Simulation summary

We ran transition-state theory on r2SCAN+rVV10 on the reaction Si-H + HCl → Si-Cl + H2 of one molecule with one Si-H bond in amorphous H12Si108 (a-Si:H, 10 at.% H) (Si–H bond of 1.5 Å selected to give a low product energy, with 1 H and 3 Si around the attacked Si and 1 Si on the leaving H) (remark: not checked against measurements; a learned potential made the glass; some cells of the glass have a lower form; may be several orders of magnitude too high; no tunnelling or back reaction) and found that its base-10 logarithm of the per-bond reaction rate in s⁻¹ under equilibrium with the gas phase (p = 1 bar, T = 25 °C) is -11.6.
We ran transition-state theory on r2SCAN+rVV10 on the reaction Ge-S + H2 → Ge-H + H-S of one molecule with one Ge-S bond in amorphous phase of GeS2 (one site chosen for a low-lying TS, d(Ge–S) = 2.25 Å, ∠Ge–S–Ge = 104°, 4 S on the attacked Ge, 2 Ge on the leaving S) (remark: not checked against measurements; a learned potential made the glass; other bonds change too; may be several orders of magnitude too high; the highest of 2 saddles; rough, as the saddle's unstable mode wasn't resolved; includes a lasting rearrangement of the glass; a higher saddle may lie on the way; no tunnelling or back reaction) and found that its base-10 logarithm of the per-bond reaction rate in s⁻¹ under equilibrium with the gas phase (p = 1 bar, T = 25 °C) is -5.5.